Calculated properties

formula & space group & system & theory & remark & result \\
\hline
L12 La3In & Pm-3m & +2% biaxial strain in the (110) plane, other dimensions held & MACE-MPA-0 (machine-learned potential) & - & E$_{strain}$ 6.947 meV/atom; mean in-plane stress σ$_∥$ (positive = tensile) 1.630 GPa \\
CaTl$_2$Si$_2$ & P4mm & biaxial ε$_∥$ = +0.5%, (110) plane & revPBE+D3(BJ) & - & E$_{strain}$ 0.308 meV/atom; mean in-plane stress σ$_∥$ (positive = tensile) 0.332 GPa \\
ordered In$_{0.5}$Ga$_{0.5}$Sb & P3m1 & biaxial ε$_∥$ = +2%, (0001) plane & WC & - & E$_{strain}$ 7.372 meV/atom; mean in-plane stress σ$_∥$ (positive = tensile) 1.748 GPa \\
TaRhCo$_2$ & P4/mmm & biaxial ε$_∥$ = -0.75%, (100) plane & PET-OMat-S (machine-learned potential) & - & E$_{strain}$ 1.646 meV/atom; mean in-plane stress σ$_∥$ (positive = tensile) -2.731 GPa \\
SiGe & P3m1 & +3.6% uniaxial strain along [11-20], other dimensions held & GGA-PBEsol & - & E$_{strain}$ 13.23 meV/atom; stress along the uniaxial loading direction (positive for tension) 5.326 GPa \\
ZnCdHfGeO$_6$ & R3 & biaxial ε$_∥$ = +2.25%, (0001) plane & PET-OMat-S (machine-learned potential) & - & E$_{strain}$ 12.32 meV/atom; mean in-plane stress σ$_∥$ (positive = tensile) 7.503 GPa \\
Ti2NbVN4 & R3m & +1.5% biaxial strain in the (10-10) plane & MACE-MPA-0 (machine-learned potential) & - & E$_{strain}$ 5.228 meV/atom; mean in-plane stress σ$_∥$ (positive = tensile) 5.798 GPa \\
Sb$_2$SeTe$_2$ & - & 2D sheet, under an in-plane biaxial strain of -3% & PBE+D3 & - & E$_{strain}$ 15.22 meV/atom; mean normal membrane stress (tension positive) -2.791 N/m \\
ordered Ga$_{0.5}$Al$_{0.5}$As & P3m1 & biaxial ε$_∥$ = +2.4%, (0001) plane & CHGNet 0.3.0 (machine-learned potential) & - & E$_{strain}$ 5.103 meV/atom; mean in-plane stress σ$_∥$ (positive = tensile) 1.362 GPa \\
GeSi$_2$N$_4$ & Cc & (010)-plane biaxial strain: +1%, cell clamped out of plane & PET-OMAD-S (machine-learned potential) & - & E$_{strain}$ 3.451 meV/atom; mean in-plane stress σ$_∥$ (positive = tensile) 5.374 GPa \\
3R-MoSe2 & R3m & -1% biaxial strain in the (0001) plane & LDA & - & E$_{strain}$ 3.065 meV/atom; mean in-plane stress σ$_∥$ (positive = tensile) -2.386 GPa \\
ordered SnS$_{1.75}$Se$_{0.25}$ & Pm & uniaxially strained by +3% along [100] & PBE+D3(BJ) & - & E$_{strain}$ 6.707 meV/atom; stress along the uniaxial loading direction (positive for tension) 3.099 GPa \\
In$_2$GaAlO$_6$ & P$\bar{6}$m2 & uniaxial strain ∥ [0001]: +3%, transverse dimensions constant & MACE-MPA-0 (machine-learned potential) & - & E$_{strain}$ 8.408 meV/atom; stress along the uniaxial loading direction (positive for tension) 7.447 GPa \\
Ba3TiO5 & I4/mcm & +1% biaxial strain in the (110) plane, other dimensions held & rigid-ion Morse (force field) & - & E$_{strain}$ 1.534 meV/atom; mean in-plane stress σ$_∥$ (positive = tensile) 1.325 GPa \\
TaNb4P5 & P-6m2 & -1% biaxial strain in the (0001) plane & GGA-PBEsol & - & E$_{strain}$ 3.316 meV/atom; mean in-plane stress σ$_∥$ (positive = tensile) -3.262 GPa \\
Zn$_3$SeTe$_2$ & P3m1 & biaxial ε$_∥$ = +1%, (0001) plane & Stillinger-Weber (force field) & - & E$_{strain}$ 2.008 meV/atom; mean in-plane stress σ$_∥$ (positive = tensile) 1.171 GPa \\
M-type lutetium tantalate & - & (010)-plane biaxial strain: -1.5%, cell clamped out of plane & GGA-PBE & - & E$_{strain}$ 8.221 meV/atom; mean in-plane stress σ$_∥$ (positive = tensile) -7.128 GPa \\
ordered In$_{0.5}$Ga$_{0.5}$N & Cm & +5.4% [100]/[010] shear strain & MACE-MPA-0 (machine-learned potential) & - & E$_{strain}$ 7.072 meV/atom; shearing stress 3.091 GPa \\
D019 yttrium trialuminide & - & biaxial ε$_∥$ = -2.4%, (0001) plane & LDA & doubtful & E$_{strain}$ 11.07 meV/atom \\
VSiC$_2$ & P3m1 & biaxial ε$_∥$ = +1.6%, (0001) plane & PET-OMAD-S (machine-learned potential) & - & E$_{strain}$ 6.902 meV/atom; mean in-plane stress σ$_∥$ (positive = tensile) 6.264 GPa \\
TaRu$_3$ & Pm$\bar{3}$m & uniaxially strained by +1.5% along [110] & PET-OMat-S (machine-learned potential) & - & E$_{strain}$ 2.994 meV/atom; stress along the uniaxial loading direction (positive for tension) 4.230 GPa \\
ordered Cd$_{0.5}$Zn$_{0.5}$Te & R3m & biaxial ε$_∥$ = -3.6%, (0001) plane & PET-OMat-S (machine-learned potential) & - & E$_{strain}$ 21.04 meV/atom; mean in-plane stress σ$_∥$ (positive = tensile) -2.938 GPa \\
HgZn3Se2Te2 & Pmm2 & +1.5% uniaxial strain along [100], other dimensions held & Stillinger-Weber (force field) & - & E$_{strain}$ 1.752 meV/atom; stress along the uniaxial loading direction (positive for tension) 1.359 GPa \\
Zr3Si5C8 & P3m1 & +2% uniaxial strain along [0001], other dimensions held & SevenNet-l3i5 (machine-learned potential) & - & E$_{strain}$ 4.071 meV/atom; stress along the uniaxial loading direction (positive for tension) 5.027 GPa \\
CrTiN$_2$ & P4/mmm & uniaxial strain ∥ [001]: +3.6%, transverse dimensions constant & MACE-MPA-0 (machine-learned potential) & - & E$_{strain}$ 12.79 meV/atom; stress along the uniaxial loading direction (positive for tension) 11.62 GPa \\
gallium(III) sulfide & R$\bar{3}$c & biaxial ε$_∥$ = +3.6%, (0001) plane & GGA-PBE & - & E$_{strain}$ 24.64 meV/atom; mean in-plane stress σ$_∥$ (positive = tensile) 5.625 GPa \\
Nb$_6$WC$_2$N$_5$ & P3m1 & biaxial ε$_∥$ = +1.5%, (0001) plane & AM05 & doubtful: it includes the strain energy of another functional's geometry & E$_{strain}$ 11.43 meV/atom \\
MnCoNi2 & Pmmm & -1.6% biaxial strain in the (001) plane & LDA & not the ground state; doubtful & E$_{strain}$ 8.109 meV/atom; mean in-plane stress σ$_∥$ (positive = tensile) -8.057 GPa \\
CuInGeSe$_4$ & I$\bar{4}$ & biaxial ε$_∥$ = -1%, (001) plane & GGA-PBEsol & - & E$_{strain}$ 0.671 meV/atom \\
Si11GeN16 & P1 & -2% uniaxial strain along [001] & r²SCAN & - & E$_{strain}$ 4.945 meV/atom; stress along the uniaxial loading direction (positive for tension) -7.183 GPa \\
ordered Sn$_{0.875}$Si$_{0.125}$ & P3m1 & (0001)-plane biaxial strain: +1.5%, cell clamped out of plane & LDA & - & E$_{strain}$ 5.166 meV/atom; mean in-plane stress σ$_∥$ (positive = tensile) 1.673 GPa \\
Cu5NiSn2 & Amm2 & -3% biaxial strain in the (010) plane, other dimensions held & PET-OMat-S (machine-learned potential) & - & E$_{strain}$ 23.09 meV/atom; mean in-plane stress σ$_∥$ (positive = tensile) -9.595 GPa \\